Formula  Case  Functional  Remark  Result
amorphous mixed oxide of indium, gallium and zinc in the atomic proportions 10:1:1  60 In atoms, pristine, quenched model 2  r²SCAN  not checked against measurements; a learned potential made the glass  mean initial-state ΔE_B(In 1s) for the 29 sites with In–O coordination number 5 (zero at the mean of all In sites) 0.08 eV; mean initial-state ΔE_B(In 1s) for the 28 sites with In–O coordination number 6 (zero at the mean of all In sites) -0.13 eV
amorphous mixed oxide of indium, gallium and zinc in the atomic proportions 1:3:2  12 In atoms, pristine, quenched model 2  r²SCAN  not checked against measurements; a learned potential made the glass  mean initial-state ΔE_B(In 1s) for the 6 sites with In–O coordination number 5 (zero at the mean of all In sites) 0.08 eV; mean initial-state ΔE_B(In 1s) for the 6 sites with In–O coordination number 6 (zero at the mean of all In sites) -0.08 eV
amorphous mixed oxide of indium, gallium and zinc in the atomic proportions 2:1:1  36 In atoms, pristine, quenched model 2  r²SCAN  not checked against measurements; a learned potential made the glass  mean initial-state ΔE_B(In 1s) for the 16 sites with In–O coordination number 5 (zero at the mean of all In sites) 0.15 eV; mean initial-state ΔE_B(In 1s) for the 18 sites with In–O coordination number 6 (zero at the mean of all In sites) -0.14 eV
amorphous mixed oxide of indium, gallium and zinc in the atomic proportions 3:2:1  36 In atoms, pristine, quenched model 1  r²SCAN  not checked against measurements; a learned potential made the glass  mean initial-state ΔE_B(In 1s) for the 17 sites with In–O coordination number 5 (zero at the mean of all In sites) 0.08 eV; mean initial-state ΔE_B(In 1s) for the 19 sites with In–O coordination number 6 (zero at the mean of all In sites) -0.07 eV
amorphous In-Zn oxide (In:Zn = 2:1)  48 In atoms, defect-free, quenched sample 1  r²SCAN  not checked against measurements; a learned potential made the glass  mean initial-state ΔE_B(In 1s) for the 3 sites with In–O coordination number 4 (zero at the mean of all In sites) 0.42 eV; mean initial-state ΔE_B(In 1s) for the 19 sites with In–O coordination number 5 (zero at the mean of all In sites) 0.00 eV; mean initial-state ΔE_B(In 1s) for the 26 sites with In–O coordination number 6 (zero at the mean of all In sites) -0.05 eV
InGaZnO₄ with an amorphous structure  24 In atoms, pristine, quenched model 2  r²SCAN  not checked against measurements; a learned potential made the glass  mean initial-state ΔE_B(In 1s) for the 12 sites with In–O coordination number 5 (zero at the mean of all In sites) 0.07 eV; mean initial-state ΔE_B(In 1s) for the 12 sites with In–O coordination number 6 (zero at the mean of all In sites) -0.07 eV
amorphous mixed oxide of indium, gallium and zinc in the atomic proportions 1:1:4  12 In atoms, pristine, quenched model 1  r²SCAN  not checked against measurements; a learned potential made the glass  mean initial-state ΔE_B(In 1s) for the 9 sites with In–O coordination number 5 (zero at the mean of all In sites) -0.04 eV
amorphous mixed oxide of indium, gallium and zinc in the atomic proportions 2:2:1  28 In atoms, pristine, quenched model 4  r²SCAN  not checked against measurements; a learned potential made the glass  mean initial-state ΔE_B(In 1s) for the 14 sites with In–O coordination number 5 (zero at the mean of all In sites) 0.09 eV; mean initial-state ΔE_B(In 1s) for the 12 sites with In–O coordination number 6 (zero at the mean of all In sites) -0.12 eV
amorphous In-Ga-Zn oxide (In:Ga:Zn = 1:3:6)  7 In atoms, defect-free, quenched sample 2  r²SCAN  not checked against measurements; a learned potential made the glass  mean initial-state ΔE_B(In 1s) for the 3 sites with In–O coordination number 5 (zero at the mean of all In sites) 0.15 eV; mean initial-state ΔE_B(In 1s) for the 4 sites with In–O coordination number 6 (zero at the mean of all In sites) -0.11 eV
amorphous mixed oxide of indium, gallium and zinc in the atomic proportions 1:1:2  18 In atoms, pristine, quenched model 6  r²SCAN  not checked against measurements; a learned potential made the glass  mean initial-state ΔE_B(In 1s) for the 8 sites with In–O coordination number 5 (zero at the mean of all In sites) 0.08 eV; mean initial-state ΔE_B(In 1s) for the 10 sites with In–O coordination number 6 (zero at the mean of all In sites) -0.07 eV